Na2CaTiO4 [I-42m] by r2SCAN => ab-plane effective electron mass 0.76 m_e, electron effective mass along c 0.62 m_e
RbZnAuS2 [Cmme] by r²SCAN+rVV10 => electron effective mass along a 0.49 m_e, electron effective mass along c 0.51 m_e, electron effective mass along the b axis 0.52 m_e
CaMoON2 [P1] by r2SCAN => me* (5° from [100]) 0.42 m_e, electron mass 4° off the [1−1−1] direction 0.79 m_e, electron effective mass at 27° from the normal to the ac plane 10 m_e
Ba4P2O [I4mm] by r²SCAN+rVV10 => ab-plane effective electron mass 0.24 m_e, electron effective mass along c 0.88 m_e
BaCaF4 [P4/mmm] by r2SCAN => ab-plane effective electron mass 0.62 m_e, electron effective mass along c 0.87 m_e
Rb2ErTmSe4 [P2/m] by r²SCAN+rVV10 => electron effective mass along the b axis 0.45 m_e, me* (2° from [100]) 0.46 m_e, electron effective mass in a direction tilted 2 degrees from the perpendicular to the ab plane 0.66 m_e
PbHf(AsO4)2 [C2/m] by r2SCAN => electron effective mass along the b axis 0.47 m_e, electron mass 9° off the [10−1] direction 0.74 m_e, electron mass 15° off the [101] direction 1.4 m_e
KIn2AcBr6 [R3] by r²SCAN+rVV10 => ab-plane effective electron mass 1.4 m_e, electron effective mass along c 1.2 m_e
Cs2SnSeS2 [C2/m] by r²SCAN+rVV10 => electron m* at 14° relative to the c axis 0.42 m_e, electron effective mass along the b axis 0.54 m_e, CB effective mass me* at 14° from the a* direction 0.73 m_e
Ca2CuO2I [R-3m] by r2SCAN => ab-plane effective electron mass 0.90 m_e, electron effective mass along c 2.6 m_e
BaP10 [Cmc21] by r2SCAN => electron effective mass along c 1.1 m_e, electron effective mass along a 1.2 m_e, electron effective mass along the b axis 2.3 m_e
CsYMnSe3 [Cmcm] by r²SCAN+rVV10 => electron effective mass along c 1.5 m_e, electron effective mass along a 1.9 m_e, electron effective mass along the b axis 21 m_e
C6H6AgNO3S [P21/c] by r²SCAN+rVV10 => electron m* at 12° relative to the c axis 1.3 m_e, electron effective mass along the b axis 1.7 m_e, CB effective mass me* at 12° from the a* direction 8.3 m_e
Sr6N3Br2F [P-3m1] by r2SCAN => ab-plane effective electron mass 0.41 m_e, electron effective mass along c 0.60 m_e
Na2PbRhF8 [P2/m] by r2SCAN => electron m* at 16° relative to the c axis 15 m_e, CB effective mass me* at 16° from the a* direction 25 m_e
Ag3BiS3 [R3c] by r2SCAN => ab-plane effective electron mass 0.52 m_e, electron effective mass along c 0.41 m_e
Cs2RbTl3Br6 [C2/m] by r²SCAN+rVV10 => electron mass 19° off the [101] direction 0.41 m_e, electron effective mass along the b axis 0.42 m_e, electron mass 22° off the [10−1] direction 0.71 m_e
FrCeZnSe3 [Cmcm] by r²SCAN+rVV10 => electron effective mass along a 6.4 m_e, electron effective mass along c 18 m_e
Sm3Tb(PO4)4 [Cm] by r2SCAN => electron effective mass along the b axis 1.9 m_e, electron mass 7° off the [10−1] direction 2.2 m_e, electron mass 7° off the [101] direction 2.4 m_e
CaCdFeF6 [P42nm] by r²SCAN+U => ab-plane effective electron mass 0.57 m_e, electron effective mass along c 0.54 m_e
K2NaPuO5 [Immm] by r2SCAN => electron effective mass along a 1.9 m_e, electron effective mass along the b axis 8.3 m_e
CaAs2O6 [C2/c] by r2SCAN => electron m* at 8° relative to the c axis 0.42 m_e, electron effective mass along the b axis 0.44 m_e, CB effective mass me* at 8° from the a* direction 0.58 m_e
low-temperature ludwigite Fe3O2(BO3) by r²SCAN+U => electron effective mass along the b axis 23 m_e, electron effective mass along a 44 m_e
K5H3F2 [C2/m] by r2SCAN => electron effective mass along the b axis 0.72 m_e, electron m* at 3° relative to the c axis 0.83 m_e, CB effective mass me* at 3° from the a* direction 3.1 m_e
Rb2Mg3F8 [C2/m] by r2SCAN => electron effective mass along the b axis 0.54 m_e, electron m* at 3° relative to the c axis 0.56 m_e, CB effective mass me* at 3° from the a* direction 0.65 m_e
CsMn3O6 [C2/m] by r²SCAN+U => electron effective mass along a 2.0 m_e, electron effective mass along the b axis 3.1 m_e
NaGaCl2F2 [Cmcm] by r2SCAN => electron effective mass along a 0.48 m_e, electron effective mass along the b axis 0.55 m_e, electron effective mass along c 0.81 m_e
Fr3Mn2Cl7 [I4/mmm] by r²SCAN+U+rVV10 => ab-plane effective electron mass 0.38 m_e, electron effective mass along c 0.63 m_e
CsBiSnI6 [P312] by r²SCAN+rVV10 => ab-plane effective electron mass 1.9 m_e, electron effective mass along c 0.94 m_e
NaTaS2 [P63/mmc] by r2SCAN => ab-plane effective electron mass 0.71 m_e, electron effective mass along c 0.38 m_e
AgCoScCl6 [P-31c] by r²SCAN+U => ab-plane effective electron mass 30 m_e
C7H7ClO2S [P21/c] by r²SCAN+rVV10 => me* (11° from [100]) 2.9 m_e, electron effective mass along the b axis 11 m_e, electron effective mass in a direction tilted 11 degrees from the perpendicular to the ab plane 12 m_e